We ran r2SCAN on r2SCAN+rVV10 geometries on one Kr atom in OSG (SiCOH) with one methyl group per Si atom (modeled as Si22C22O33H66) (at the minimum-energy site of one simulation cell, centre 2.84 Å from the closest atom of the guest-free glass, closest contact Kr···H = 2.95 Å) (remark: not checked against measurements; the glass is a bond-switching model) and found that its gas insertion energy E_ins (w.r.t. the free gas, negative for binding) is -0.04 eV.

When silicon (111) surface, initially bare with a (2×2) adatom and rest-atom structure, with 7.8 × 10¹⁴ I atoms/cm² adsorbed (simulation cell with a 1.53 nm² cross-section parallel to the surface) is calculated with HSE06//r2SCAN+rVV10 (remark: a rebuilt layer, which a real surface needn't reach; r2SCAN+rVV10 missed its lab check on level shifts), the valence band maximum of the slab's upper half relative to vacuum is -5.51 eV and the conduction band minimum of the slab's upper half relative to vacuum is -4.04 eV.

When the In_{Zn}-V_{O} complex in ZnO (spin state with total moment 0 μB for defect charge +3 and 1 μB for defect charge +2, metastable form of the defect at charge +3) is calculated with DD-r2SCAN (remark: one charge is never the lowest (negative U); the pair isn't bound at some charges), the trap level Et − Ev (+2/+3) is 0.89 eV and the trap depth Ec − Et (+2/+3) is 2.46 eV.

When an O atom (bonded to 1 In and 3 Ga at 1.92 to 2.17 Å) in amorphous In-Ga-O with In:Ga = 1:5 (sample 7, generated by quenching, no defect introduced) is calculated with r²SCAN (remark: such values missed their lab check; a learned potential made the glass), the ¹⁷O quadrupolar coupling constant C_Q is 3.23 MHz and the ηQ is 0.67.